DFT results

compound	space group	case	theory	remark	result
Cu3AuAl4	P4/mmm	-	PET-OMat-S (machine-learned potential)	doubtful: it relaxed to a cell whose proportions differ from the given one's by over 8%	elastic stiffness c11 138.5 GPa; elastic stiffness c12 120.1 GPa; elastic stiffness c13 103.9 GPa; elastic stiffness c33 113.3 GPa; elastic stiffness c44 -6.32 GPa
BaMgAg2Si	I-4m2	-	HSE06 hybrid DFT	-	elastic stiffness c33 64.18 GPa; elastic stiffness c44 22.55 GPa; ν_H 0.347; longitudinal wave speed c_L in a polycrystal 3.537 km/s; polycrystalline shear wave velocity 1.710 km/s; Debye temperature from elastic constants 198.2 K
LiAlO2	I-42d	-	DFT-LDA	-	lowest q = 0 optical phonon frequency ν_opt (minus sign if imaginary) 297.9 cm⁻¹
SrAgZnGa	Cm	-	PET-MAD-S 1.6 (machine-learned potential)	-	volume per atom 23.6 A^3/atom
SrPbSO6	P312	-	r2SCAN meta-GGA	-	average electron effective mass 0.45 mₑ
Zr2CN	Pmmn	-	GGA-PBEsol	-	volume per atom 12.3 A^3/atom
PdGeS4	P2/m	-	rVV10	without LO-TO splitting	highest optical phonon frequency at Γ 334 cm⁻¹
SiGeO4	P2221	2/2 superlattice	PET-OMat-S (machine-learned potential)	-	volume per atom 15.9 A^3/atom
EuInAlGe2	P3m1	-	PET-OMat-S (machine-learned potential)	-	arithmetic mean of the Voigt and Reuss shear moduli 25.20 GPa; VRH-averaged elastic modulus E 64.94 GPa; elastic stiffness c11 89.11 GPa; elastic stiffness c12 29.47 GPa; elastic stiffness c13 35.75 GPa; elastic stiffness c33 80.65 GPa
ZrGeO4	Cmmm	+0.8% biaxial strain in the (010) plane	HSE06+BSE	-	index of refraction at 589 nm (excitons included) 2.152
CaRh3SiGe	P-6m2	-	DFT-LDA	-	calculated bandgap energy 0.00 eV
Al3N2Sb	P3m1	-	PET-OMAD-S (machine-learned potential)	without LO-TO splitting	highest optical phonon frequency at Γ 703 cm⁻¹
TiPt2S2Se4	P3m1	at 1 GPa	rVV10	without LO-TO splitting	highest optical phonon frequency at Γ 306 cm⁻¹
CrNiSe2	P-31m	-	r2SCAN meta-GGA	not the ground state; doubtful; without LO-TO splitting	highest optical phonon frequency at Γ 237 cm⁻¹
Cu7Si	Fm-3m	-	r2SCAN meta-GGA	-	formation energy per atom -0.04 eV atom⁻¹
SrS3	Aea2	-	SOGGA	without LO-TO splitting	highest optical phonon frequency at Γ 476 cm⁻¹